DFT results

According to rev-vdW-DF2//r2SCAN+rVV10, the etch step (*Si)2SiF2 + HF(g) + NH3(g) → (*Si)SiF3 + *SiH + NH3(g) (HF breaking the Si-Si back bond, with NH3 as the proton's relay; once the site has reacted with 1 HF) on Si(111) covered by 1 ML H (one per top Si atom) (in-plane supercell area: 1.15 nm2) (remark: not checked against measurements) has an initial-state coadsorption energy E_coads for both molecules (negative values indicate binding) of -0.93 eV, a reaction energy from the separated reactants to the separated products of -1.07 eV, a reaction energy before product desorption, relative to the separated reactants of -1.25 eV and a product desorption energy of 0.18 eV.